Calculations on the boron vacancy adjacent to carbon incorporated on the boron sublattice in h-BN [P63/mmc] (experimental lattice parameters, q = -1, S = 1/2, approximately Cs symmetry) with PBEsol on HSE06 geometries yield a sum of B atomic spin populations of 0.04 electrons, a sum of C atomic spin populations of 0.00 electrons and a sum of N atomic spin populations of 0.97 electrons.
Calculations on iron incorporated on the gallium sublattice adjacent to boron incorporated on the gallium sublattice in wurtzite GaN [P63mc] (q = 0, S = 5/2, approximately C1 symmetry) with hybrid DFT (HSE06) yield a sum of B atomic spin populations of 0.01 electrons, a sum of Fe atomic spin populations of 4.14 electrons, a sum of Ga atomic spin populations of 0.09 electrons and a sum of N atomic spin populations of 0.76 electrons.
Calculations on titanium incorporated on the magnesium sublattice adjacent to boron incorporated on the magnesium sublattice in periclase (MgO) (q = +2, S = 1/2, approximately C1 symmetry) with r²SCAN on HSE06 geometries yield a sum of B atomic spin populations of 0.00 electrons, a sum of Mg atomic spin populations of 0.01 electrons, a sum of O atomic spin populations of 0.10 electrons and a sum of Ti atomic spin populations of 0.88 electrons.